HSE06 at r2SCAN's lattice run on 4H-SiC (P63mc), Ga on Si's site next to Mg on Si's site, 4H polytype, charge 0, Cs symmetry finished: average Mg–C bond length over 4 bonds to the defect Mg = 2.120 Å